Computed values

## bare W(110), ordered monolayer of the amine C8H19N (R-NH2 → RNH2*, R = octyl), 3.54 molecules per nm², 1 per cell
rev-vdW-DF2 results
no. of gauche bonds in tails: 0 per cell
mean molecule–substrate bond count: 1 per molecule
molecule–substrate bond length d(N–W): 2.30 Å

## bare Cu(111), ordered monolayer of the amine C8H19N (R-NH2 → RNH2*, R = octyl), 4.55 molecules per nm², 1 per cell
rev-vdW-DF2 results
no. of gauche bonds in tails: 0 per cell
mean molecule–substrate bond count: 1 per molecule
molecule–substrate bond length d(N–Cu): 2.19 Å